DFT results

Q: What does LAK on r2SCAN geometries give for an O atom (of a hydroxyl; neighbours Ga at 1.88 Å (which has 4 O), In at 2.18 Å (5 O); H at 0.988 Å; 0.99 Å from the defect) at interstitial H (charge +1; as a hydroxyl; nearest metals Ga at 2.3 Å, In at 2.8 Å, In at 2.9 Å, In at 3.2 Å and In at 3.3 Å) in amorphous InGaZnO4 of low density (5.53 g/cm³) (remark: such values missed their lab check; a learned potential made the glass)?
A: The ¹⁷O QCC (C_Q) is 7.03 MHz and the η_Q is 0.55.